ωB97X-D3(BJ) run on gas-phase oxidative addition Ir(EtCp)(CO) + NH3 → IrH(EtCp)(NH2)(CO) finished: internuclear distance R(N-H) of the ruptured bond in the reaction product = 2.44 Å, residual N···H Mayer bond order in the product after cleavage of that bond = 0.02, length of the newly formed Ir–N bond in the product = 2.06 Å, product Mayer bond order for the newly created Ir–N bond = 0.81, length of the newly formed Ir–H bond in the product = 1.58 Å, product Mayer bond order for the newly created Ir–H bond = 0.87
r2SCAN run on CuAl2 (I4/mcm), (001) surface, C16 structure, 16.8 Å slab, relaxed in the 1×1 cell, cut between atomic planes 1.20 Å apart, with Cu outermost on one side and Al on the other, on the side cut with Cu outermost, for the Al atom 1.19 Å below the outermost atom finished: outward relaxation relative to the bulk-terminated position = 0.22 Å, in-plane shift Δr∥ from the bulk lattice site = 0.76 Å, Bader effective charge Q = 1.11 e, minimum Al-Cu distance = 2.439 Å
HSE06 ΔSCF on r²SCAN+rVV10 geometries run on clean β-Si3N4(0001) surface, C atom (bonded to O and W; one of 3 alike) of intact adsorbed W(CO)6, at a coverage of 0.67/nm² (remark: its lab check passed, but had no case like this; the surface is metastable, as it has a lower form) finished: BE(C 1s) relative to E_vac of the surface prior to adsorption (single-line experimental calibration) = 290.53 eV
HISS run on zinc-blende CdTe, Ge substitutional on Cd (Ge_Cd), spin-polarized, total moment 1 μB at charge state +1 and 0 μB at charge state 0 (remark: this method missed its lab check) finished: (+1/0) charge transition level above the VBM = 0.86 eV, (+1/0) charge transition level below the CBM = 0.99 eV; vs experimental value: CdTe (F-43m): defect level below the conduction band = 0.95 eV (for Ge, deep donor, Cd site)
PBEsol on r²SCAN geometries run on iridium interstitial in amorphous La2O3, EF halfway between the valence and conduction band edges (remark: not checked against measurements; a learned potential made the glass) finished: most stable charge state = 1 e
optB88-vdW//rev-vdW-DF2 run on TaCl5 on Al-terminated Al3Ta(110) with a preadsorbed CH3 density of 7.2 × 10¹⁴ cm⁻², slab cell with a surface area of 1.4 nm² (remark: the same calculation in rev-vdW-DF2 missed its lab check on clean surfaces; an adsorbed state may be short-lived; the layer has a lower arrangement that the search missed) finished: adsorption energy, with more negative values meaning stronger binding = -0.63 eV
ωB97X-D3(BJ) run on gas-phase insertion MoH2(EtCp)2 + SiH2 → MoH(EtCp)2(SiH3) finished: Hirshfeld charge on Mo in the product = 0.32 e, Hirshfeld charge on Si in the product = 0.07 e
HSE06 on r²SCAN geometries run on indium zinc oxide (amorphous, 1 In per 3 Zn), O atom (bonded to 4 Zn; 2.87 Å from the defect) at interstitial H (charge -1; as H on metal; nearest metals Zn at 1.6 Å, In at 1.9 Å, Zn at 2.4 Å, Zn at 3.1 Å and Zn at 3.4 Å) (remark: such values missed their lab check; a learned potential made the glass; usually not the lowest form at this charge) finished: ¹⁷O NMR quadrupolar coupling parameter C_Q = 3.14 MHz
r²SCAN+rVV10 run on initially bare diamond(100), with symmetric dimers (2×1), after adsorbing 7.9 HCl per nm², 1.01 nm² slab cell (remark: r2SCAN+rVV10's magnetism here may be an artefact) finished: mean net atomic charge (Bader) of added Cl with 1 C neighbors = -0.26 e, r(Cl-C), average bond length for added Cl atoms bonded to 1 C = 1.789 Å
HSE06 run on substitutional aluminum on the silicon site in the vicinity of the polar-face 4H-SiC/SiO2 interface, 1.3 Å into the amorphous SiO2 from interface 2, the C face, (000-1), of 4H-SiC against SiO2, at a site bonded to 1 C + 3 O, Fermi level at the VBM of 4H-SiC, against fcc Al and Si (remark: one site in one model; a hybrid's energy for a metal is a doubtful reference; not checked against measurements) finished: E_form(q = +1) = 2.09 eV, E_form(q = 0) = 2.21 eV, E_form(q = -1) = 2.56 eV
rev-vdW-DF2 run on atomic Cl adsorbed on Si-terminated TaSi2(10-12) precovered with 5.2 Cl per nm², 1.53 nm² cell (remark: this method missed its lab check on clean surfaces) finished: adsorption energy, with more negative values meaning stronger binding = -3.54 eV, shift in adsorption energy vs. the clean surface (positive if weaker) = 0.08 eV
TASK run on B on Si's site near the interface of pseudomorphic Si0.75Ge0.25 on Si(001), located in Si0.75Ge0.25, interface 1 at a distance of 3.4 Å (remark: one site in one model; shallow levels aren't counted) finished: equilibrium defect charge state across the full band gap of Si0.75Ge0.25 = -1 e
optB88-vdW//rev-vdW-DF2 run on reaction Ru(dmpd)2(g) + 3 HCHO(g) → Ru(s) + 2 CH3CCH(g) + 4 C2H2(g) + 3 CO(g) + 6 H2(g), dmpd: 2,4-dimethylpentadienyl (remark: this method missed its lab check, putting depositions too far uphill) finished: electronic energy change of the reaction, ΔE = 14.41 eV, free energy change of the reaction at 200 °C, 1 bar of each gas = 4.86 eV, free energy change of the reaction at 300 °C, 1 bar of each gas = 3.21 eV, free energy change of the reaction at 400 °C, 1 bar of each gas = 1.55 eV
transition-state theory on r²SCAN+rVV10 run on Si4O5N2 in non-crystalline form, one Xe atom, at one cell's bottleneck, in a ring of 8 Si, 1 N and 7 O atoms, centred 1.84 Å from the nearest atom of the undisturbed glass, closest contact Xe to O 2.61 Å (remark: not checked against measurements; a learned potential made the glass; uncertain by an order of magnitude or more; a real film may be far more permeable) finished: log10 of that cell's dilute-gas permeability in mol/(m s Pa) at 25 °C = -99.4, log10 of that cell's dilute-gas permeability in mol/(m s Pa) at 200 °C = -68.1, log10 of that cell's dilute-gas permeability in mol/(m s Pa) at 400 °C = -52.3, log10 of that cell's dilute-gas permeability in mol/(m s Pa) at 900 °C = -36.2
r2SCAN run on O-deficient site (V_O) with 2 H added, close to the a-HfO2/a-SiO2 interface, a-SiO2 side of interface 1, d = 5.5 Å (remark: one site in one model; the passivant doesn't stay bonded at the defect; its depth differs with its charge; not checked against measurements) finished: H binding energy, positive when bound, referenced to 2 separate H_i 4.0 Å into a-SiO2, EF at the VBM of a-HfO2 = -0.26 eV
r²SCAN+rVV10 run on slab model of the orthorhombic Pca21 Hf0.5Zr0.5O2 (001) surface (free-standing, 6 cation layers), polar axis c, Hf and Zr in alternate planes, 1×2 cell, with 2 × (OH⁻ added on the positive face and H⁺ added on the negative face), doped with 1 Ta for Hf and 1 N for O per 53 Å² cell, dopants in the outermost cation layer at the polarization's negative face (remark: not checked against measurements) finished: mean change on doping in the bond vectors of cation layer 1, counted from the polarization's positive face = 0.00 Å, mean change on doping in the bond vectors of cation layer 2, counted from the polarization's positive face = 0.00 Å, mean change on doping in the bond vectors of cation layer 3, counted from the polarization's positive face = 0.01 Å, mean change on doping in the bond vectors of cation layer 4, counted from the polarization's positive face = 0.02 Å, mean change on doping in the bond vectors of cation layer 5, counted from the polarization's positive face = 0.10 Å, mean change on doping in the bond vectors of cation layer 6, counted from the polarization's positive face = 0.15 Å
HSE06 run on YAG (Y3Al5O12) (Ia-3d, no. 230), Ir substitutional on Al (Ir_Al), 16a site, CN = 6 (O), d_avg = 1.92 Å (remark: a further charge may be stable; the carriers may be the host's own; a charge may not be stable) finished: highest thermodynamically stable charge state = 3 e, q_min (lowest stable charge state) = -4 e
PBEsol run on Al (Fm-3m, no. 225), randomly distributed substitutional Re on Al sites, defect-to-lattice-site ratio 12.0:100 finished: N(EF) = 0.40 states/(eV atom)
HSE06 run on beta-Ga2O3 (C2/m, no. 12), Li-Fe pair (Li_Ga–Fe_Ga), charge +1, spin 3, on the Ga site with 4 O at a mean 1.84 Å and the Ga site with 6 O at a mean 2.00 Å, about C1 symmetry, nucleus: O with 3 Ga at 1.85 to 2.01 Å, 5.79 Å from the atom with the most spin finished: isotropic part of the ¹⁷O hyperfine tensor = -6.63 MHz, uniaxial hyperfine constant b of the oxygen-17 nucleus (A∥ = a + 2b) = -4.52 MHz, ¹⁷O quadrupole coupling constant = 2.92 MHz, η = 0.13, net spin within the atom's Voronoi cell = 0.153 electrons, spin-up minus spin-down s occupation in the atom's PAW sphere = 0.006 electrons
rev-vdW-DF2//r²SCAN+rVV10 run on amorphous SiO2 surface with 4.1 OH nm⁻², etch step (*O)2SiF(OH) + HF(g) + NH3(g) → (*O)2SiF2 + H2O(g) + NH3(g) (HF replacing OH, with NH3 as the proton's relay), site with one Si atom initially bonded to one F (1.59 Å) and three O (1.59, 1.61, 1.63 Å), 1.45 nm² surface cell (remark: not checked against measurements; a proton is already shared or passed in the adsorbed state; one patch of a glass that a learned potential made; one site of one small amorphous model; the reference surface relaxed to a lower form; the surface is metastable, as it has a lower form) finished: total adsorption energy of both molecules before reaction, negative if bound = -1.57 eV
r2SCAN run on Gd-substituted m-phase ZrO2 (P21/c) with a Gd cation fraction of 12.5% and a compensating O-vacancy fraction of 3.12%, epitaxially strained to the (001) plane of the polar phase at +2% biaxial strain, in its own lowest-energy orientation, single Zr28Gd4O62 SQS (remark: not checked against measurements) finished: average clamped static dielectric constant = 20.2, clamped static ε⊥ with the long axis and the twofold axis in-plane = 22.4, ε∞ (mean) = 4.70, lowest principal static κ at fixed strain = 17.6, ε2^S (static, ε1^S ≤ ε2^S ≤ ε3^S, principal values) = 20.6, maximum principal static dielectric constant, strain-clamped = 22.4
HSE06 at r²SCAN's lattice run on 4H-SiC (P6_3mc, no. 186), vacancy-Si pair (V_C–Si_C), 4H polytype, charge -1, C1 symmetry, local vibrational mode: the 2nd highest of 2, in a phonon gap (remark: its lab check passed, but had no case like this) finished: harm. freq. = 653 cm^-1
HISS run on O vacancy with added H and NH2 near the interface of SiO2 on Si(001) (model 2), 0.8 Å deep in Si, measured from interface 1 (remark: one site in one model; a metastable level in HSE06; a lower structure may be missing; the same calculation in HSE06 missed its lab check) finished: +2/+1 CTL with respect to the VBM of Si = 0.38 eV, +1/0 CTL with respect to the VBM of Si = 0.38 eV
HSE06 run on monoclinic HfO2 (P2_1/c, no. 14), F-Nb pair (F_i–Nb_Hf), global-minimum configuration found for each charge state (remark: the supercell may bias an open shell's anisotropy; not checked against measurements) finished: minimum principal component of the elastic dipole tensor, charge state +1, Fermi level at the valence band maximum (positive for expansion) = -8.1 eV, intermediate principal value of the elastic dipole tensor (positive = expansive) for charge state +1, Fermi level at the VBM = -3.6 eV, largest eigenvalue of the defect force-dipole tensor at charge +1, with the Fermi level at the valence band edge (positive when the defect expands the lattice) = 2.9 eV